low-density a-InGaZnO4 model with ρ = 5.24 g·cm⁻³, O atom (bonded to 1 In, 1 Ga and 1 Zn; 3.63 Å from the defect) at interstitial H (charge -1; as a hydroxyl; nearest metals Ga at 2.5 Å, Zn at 2.5 Å, In at 2.7 Å, Zn at 3.0 Å and In at 3.1 Å) by r²SCAN (remark: such values missed their lab check; a learned potential made the glass; it may ionize in a larger cell; metals trap two of the electrons, and in HSE06 such forms are almost never as stable as charge +1; includes a lasting rearrangement of the glass) => ¹⁷O quadrupole coupling constant (C_Q) 4.61 MHz, η_Q 0.77
thermal ALD recipe for Ru on Ru(0001) (pulse order: CpRu(CO)2C2H5, O2, CH3OH), doses: 10 Pa for 2 s then 100 Pa for 10 s then 100 Pa for 10 s, with 5 s purges by a mean-field microkinetic model on optB88-vdW//rev-vdW-DF2 (worse than guessing on published processes) (remark: this model missed its lab check; the model has no sink for the precursor's carbon, so any that stays limits growth; no sign that the precursor is stable) => ALD window upper limit (scan range 50–400 °C) 400 °C
amorphous Si3N4 with 4.3 NH2 and 4.3 NH per nm², reaction Ge2H6 → Ge2H5* + H* (with the H going to the surface's N, opening one of the surface's Si-N bonds), 1.16 nm² cell by rev-vdW-DF2//r2SCAN+rVV10 (remark: not checked against measurements; its edge-sharing tetrahedra may be unusually reactive; one patch of a glass that a learned potential made; the slab has a lower form) => reaction energy from the separated reactants to the adsorbed products -0.08 eV
SrNbO3 (Pnma), r2SCAN structure, axes a < c < b by r²SCAN => G/A (ballistic) across (111) 0.499 ×10¹⁵ S/m²
amorphous 1:3:6 indium-gallium-zinc oxide, In atom (with a share of the trapped electrons; neighbours O at 2.06, 2.11 and 2.41 Å; nearest metal Zn at 2.57 Å; 2.63 Å from the defect) at interstitial H (charge -1; as a hydroxyl; nearest metals Zn at 2.4 Å, Zn at 2.4 Å, In at 2.6 Å, Zn at 2.7 Å and Zn at 2.7 Å) by r²SCAN (remark: such values missed their lab check, which had only other elements; a learned potential made the glass; metals trap two of the electrons, and in HSE06 such forms are almost never as stable as charge +1) => ¹¹⁵In NQCC (C_Q) 437 MHz, η_Q 0.08
gaseous Ta(NtBu)(NH2)2, name: diamido(tert-butylimido)tantalum by ωB97M-V//ωB97X-D3(BJ) => ΔE for cation relaxation from the neutral equilibrium structure -0.51 eV, anion relaxation energy (E_relaxed − E_neutral geometry) -0.01 eV
gas-phase dissociation HfCl4(OMe2) → HfCl3(OMe2) + Cl by ωB97M-V//ωB97X-D3(BJ) (remark: not checked against measurements) => dissociation energy at 0 K 5.13 eV
gas-phase reaction IrCp(chd) → Ir(chd) + Cp, chd: 1,3-cyclohexadiene by a collision-limit estimate on ωB97M-V//PBE0-D3(BJ) (remark: not checked against measurements) => upper-limit estimate of log10(k_∞ / s⁻¹) at T = 200 °C -37.7, upper-limit estimate of log10(k_∞ / s⁻¹) at T = 300 °C -27.4, upper-limit estimate of log10(k_∞ / s⁻¹) at T = 400 °C -20.2
otherwise H-terminated Si(001)-2×1, band of the Si-B stretch of BH2 bonded to Ge and Si (mixed with the skeletal bend at Ge bonded to B and two Si; motion of the slab's own bonds; one mode per cell) at the reacting site after the step BH3(g) → BH2* + H* (at the two atoms of one dimer (bare Si and bare Ge)), 2.4 nm² per periodic cell by GGA-PBEsol (remark: not checked against measurements; the product may have lower forms; rough, from few k-points) => in-plane IR intensity per cell (x + y) 3.5 km/mol
wurtzite ZnO with Cd on 16.7% of the cation sites, stress-free, one quasi-random Zn40Cd8O48 cell, single domain by LDA (remark: not checked against measurements; the gap is narrow, which makes responses unsure) => elastic tensor component C11 203 GPa, elastic tensor component C12 133 GPa, elastic tensor component C13 120 GPa, elastic tensor component C33 212 GPa, elastic tensor component C44 33 GPa
monoclinic ZrO2 (P21/c), nearest-neighbor V_O–V_O pair, charge +1, spin 1/2, on the O site with 4 Zr at a mean 2.21 Å and the O site with 3 Zr at a mean 2.09 Å, about C1 symmetry, nucleus: O with 3 Zr at 2.06 to 2.12 Å, 3.63 Å from the atom with the most spin by HSE06 => ¹⁷O principal hyperfine coupling constant (smallest in magnitude) -4.53 MHz, ¹⁷O HFC principal value A_ii (second largest in magnitude) -4.63 MHz, largest-magnitude principal value of the ¹⁷O hyperfine tensor -12.8 MHz, core-polarization contribution to the ¹⁷O isotropic hyperfine coupling constant 1.99 MHz
V_N near the interface of coherently strained Al0.5Ga0.5N on GaN(0001), d = 6.2 Å from interface 2 into GaN, (000-1) N-face of GaN abutting Al0.5Ga0.5N, NN: 4 Ga by HSE06 (remark: one site in one model) => total spin magnetization in charge state +3 0.00 μB, shortest distance between Ga atoms on opposite sides of the vacancy, charge state +3 3.87 Å
amorphous SiO2 with 4.1 Si-CH3 per nm², F atom (in a molecule with no bond to the surface; bonded to C; one of 3 alike) of intact adsorbed CF3COOH, coverage 0.69 per nm² by HSE06 ΔSCF on r2SCAN+rVV10 geometries (remark: not checked against measurements; one small patch, and a learned potential made the glass) => F 1s binding energy shift relative to F bonded to C in gas-phase CF3COOH -1.18 eV
amorphous W50Si20N30, without spin by r²SCAN (remark: a learned potential made the glass) => mean QTAIM (Bader) charge of N -1.60 e, mean QTAIM (Bader) charge of Si 0.22 e, mean QTAIM (Bader) charge of W 0.87 e
amorphous 5:1:3 indium-gallium-zinc oxide, O atom (of those within 4 Å) whose 1s level changes most at an O vacancy holding two H (charge 0) by LAK on r2SCAN geometries (remark: such values missed their lab check; a learned potential made the glass; some sites include a lasting rearrangement of the glass) => unsigned ¹⁷O QCC (C_Q), avg. of 4 sites 2.85 MHz, ¹⁷O NMR quadrupolar coupling magnitude abs(C_Q), lowest of 4 sites 1.80 MHz, largest absolute ¹⁷O NQCC (C_Q) of 4 oxygen sites 4.51 MHz, 1σ width of the distribution of oxygen-17 quadrupolar coupling (C_Q) magnitudes over 4 sites 1.27 MHz
single molybdenum adatom on a bare ZrN(100) surface, not reacted with the substrate by RPBE (remark: the same calculation in r2SCAN+rVV10 missed its lab check) => E_b = E_slab + E_atom − E_slab+atom 2.41 eV
single Co adatom on a single pseudomorphic layer of Ag on Pt(111) by GGA-PBEsol (remark: the added element's arrangement is assumed) => shortest distance to an Ag atom at the most stable adsorption site 2.51 Å, elevation above the unadsorbed surface's outermost atom at the energetically lowest site 1.88 Å, net atomic charge from Bader analysis at the most stable site 0.28 e, magnitude of the adatom's Hirshfeld magnetic moment (spin only) at the lowest-energy site 2.16 μB, hcp−fcc hollow-site energy difference 0.009 eV
a-HfO2 (6.7 OH/nm²), reaction O-H* + HfCp(NMe2)3 → O-Hf(C5H5)(NMe2)2* + HNMe2 (HfCp(NMe2)3 = (cyclopentadienyl)tris(dimethylamido)hafnium), in-plane cell area 1.19 nm² by optB88-vdW//r2SCAN+rVV10 (remark: r2SCAN+rVV10 missed its lab check on barriers; a lower path may exist; one patch of a glass that a learned potential made) => energy of the transition state with respect to the separated reactants -1.74 eV
freestanding (001)-oriented HfO2 thin film 6 cation layers thick, cut from the ferroelectric orthorhombic Pca2_1 phase, polar axis ∥ c, per 1×2 cell of 52 Å²: 2 OH⁻ on the positive face, 2 H⁺ on the negative face, 2 Dy-for-Hf substitutions, 1 O vacancy, with Dy in the surface cation layer at the negative end of the polarization by LDA on r2SCAN+rVV10 geometries (remark: the same calculation in r2SCAN+rVV10 missed its lab check; the doped film is only metastable with the dopants in the middle) => segregation energy from the film's middle (negative if favorable) -0.437 eV per Dy
gas-phase reaction In(NEt2)3 + H2S → In(NEt2)2(SH) + HNEt2 by r2SCAN-D4//ωB97M-V (remark: not checked against measurements; the reactants first form a complex; the barrier from the reactants' complex may be much higher) => apparent enthalpy barrier of the single step at 298 K, relative to infinitely separated reactants -41.0 kJ/mol
the gas-phase ion-pair formation e⁻ + GeMe2Et → GeMe2⁻ + C2H5⁺ + e⁻ by r2SCAN-D4//ωB97X-D3(BJ) (remark: not checked against measurements) => thermochemical threshold at 0 K 9.47 eV
the gas-phase dissociative ionization e⁻ + TaCl5(AsH3) → TaCl4(AsH3)⁺ + Cl + 2 e⁻ by ωB97M-V//ωB97X-D3(BJ) (remark: not checked against measurements) => thermochemical threshold at 0 K 10.51 eV
wurtzite ZnO (P63mc), Sb on Zn's site, charge +3, no free-carrier scattering, 1e20 defects/cm³ by PBEsol (partly with r2SCAN force constants) + T-matrix and Boltzmann transport (remark: the same calculation in r2SCAN missed its lab check on dopants that give free carriers; the defect's scattering is probably a little low; the change in the bonds probably reaches beyond the atoms calculated) => mean phonon-defect scattering rate τ⁻¹ at 1.5 THz from the force-constant perturbation V_K alone 80 ns⁻¹, mean phonon-defect scattering rate τ⁻¹ at 2 THz from the force-constant perturbation V_K alone 38 ns⁻¹, mean phonon-defect scattering rate τ⁻¹ at 3 THz from the force-constant perturbation V_K alone 92 ns⁻¹, mean phonon-defect scattering rate τ⁻¹ at 4 THz from the force-constant perturbation V_K alone 78 ns⁻¹
4H-SiC, Ba_Si center, 4H polytype, quasicubic silicon site, -2 charge state, without phonon-electron scattering, orientational average by HSE06 (partly with r2SCAN force constants) + T-matrix and Boltzmann transport (remark: the same calculation in r2SCAN missed its lab check on dopants that give free carriers; the defect's scattering is probably a little low; from a small supercell, whose images affect the defect strongly) => lattice heat conductivity for 1 × 10¹⁷ defects per cubic centimetre at room temperature 467 W/m-K, phonon heat conductivity for 1 × 10¹⁸ defects per cubic centimetre at room temperature 438 W/m-K, lattice thermal conductivity at room temperature for a defect concentration of 1 × 10¹⁹ cm⁻³ 316 W/m-K, 300 K lattice thermal conductivity at a defect density of 1E20 cm-3 128 W/m-K
isolated neutral Sc–Rh diatomic system, for the lowest-energy unrestricted determinant found by scalar-relativistic LDA (remark: unlike r2SCAN's) => excess of α over β electrons at an interatomic distance of 0.45 Å 2, excess of α over β electrons at an interatomic distance of 0.5 Å 2
amorphous 2:2:1 indium-gallium-zinc oxide, O atom (bonded to 2 Ga and 1 Zn at 1.85 to 2.00 Å), defect-free, melt-quenched sample 1 by r2SCAN with semicore states (remark: such values missed their lab check; a learned potential made the glass) => ¹⁷O quadrupole coupling constant (C_Q) 5.15 MHz
amorphous In-Zn-O with In:Zn = 2:1, O atom (of a hydroxyl; neighbours Zn at 2.06 Å (which has 4 O), In at 2.23 Å (6 O), In at 2.31 Å (6 O); H at 0.980 Å; 0.98 Å from the defect) at interstitial H (charge +1; as a hydroxyl; nearest metals In at 2.6 Å, Zn at 2.6 Å, In at 2.7 Å, In at 3.1 Å and In at 3.2 Å) by r²SCAN (remark: such values missed their lab check; a learned potential made the glass; includes a lasting rearrangement of the glass) => ¹⁷O quadrupole coupling constant (C_Q) -5.69 MHz, η_Q 0.14
isolated Ca adatom on free-standing graphene containing a Stone-Wales defect by rev-vdW-DF2 on r2SCAN+rVV10 geometries (remark: the same calculation in r2SCAN+rVV10 missed its lab check) => E_b at the lowest-energy site, relative to the free atom (positive = bound) 2.00 eV, saddle-point energy for passing through, measured from the free-atom limit 5.75 eV, lowest-energy-site energy with respect to an adatom on the pristine monolayer -1.09 eV, saddle-point energy for permeation through the sheet, relative to an adatom on the pristine sheet 6.67 eV
dissociation step [Ni(H3SiO4)(H2O)5]⁺ = [Ni(H3SiO4)(OH)(H2O)4] + H⁺ (aqueous), ligand, in any protonation state: silicate by r2SCAN-D4/SMD//B3LYP-D4 with 12 explicit outer waters (remark: the same calculation in ωB97M-V/SMD missed its lab check; the method's mean absolute error on like measurements is 2.6 log units) => dissociation constant (pKa, 25 °C) 6.6
cleavage of nitrogen from surface-bound CH2N, with CH2 and N both staying adsorbed, on TaSi2(10-12) terminated by silicon by rev-vdW-DF2 (remark: this method missed its lab check; the surface itself rearranges) => activation energy from the adsorbed reactant 0.89 eV
Sr-W co-doped m-ZrO2 (P21/c), 3.12 cat% Sr and 3.12 cat% W, unstressed, disorder represented by a single Zr30SrWO64 quasirandom cell by r2SCAN+rVV10 => theoretical density 5.956 g/cc, effective polar phonon frequency ω_eff 339 cm-1
amorphous 2:3:1 indium-gallium-zinc oxide, O atom (neighbours Ga at 1.82 Å (which has 3 O), In at 2.10 Å (6 O), In at 2.28 Å (5 O); 3.13 Å from the defect) at an O vacancy (charge +1; the missing O was bonded to 2 In and 1 Ga; nearest metals Ga at 1.6 Å, In at 2.5 Å, In at 2.6 Å, Zn at 2.9 Å and Ga at 2.9 Å) by LAK on r2SCAN geometries (remark: not checked against measurements; a learned potential made the glass; this form is never the stable one in HSE06) => ¹⁷O isotropic hfcc -61.3 MHz, principal ¹⁷O hyperfine coupling constant of smallest magnitude -47.7 MHz, principal ¹⁷O HFCC (middle in magnitude) -48.6 MHz, ¹⁷O hyperfine principal value (largest in magnitude) -87.6 MHz